Computed values

r²SCAN gives TaIr (No. 51) a reflectivity (450 nm) of 51 %, a reflectivity (550 nm) of 51 %, a reflectivity (633 nm) of 51 % and a reflectivity (650 nm) of 51 %.

r²SCAN predicts that BaMg9In3 (C2/m) has a Mg–Mg nearest-neighbor distance of 2.97 Å, a nearest-neighbour Mg–In distance of 3.00 Å and a nearest-neighbour Ba–Mg distance of 3.69 Å.

r2SCAN+U predicts that K2TlCeCl6 (No. 14) has an absolute value of the spin moment μS at the Ce site (SOC included) of 0.98 μB and a spin contribution to the total magnetic moment with SOC of 0.99 μB per formula unit.

r2SCAN+U predicts that Rb5Fe3O6 (No. 122) has a K/G of 3.16, a P-wave velocity VP of 3.83 km/s, a speed of sound (transverse waves) of 1.81 km/s, a vm of 2.03 km/s, a Debye characteristic temperature of 224 K and a minimum lattice thermal conductivity κ_min of 0.57 W/m-K.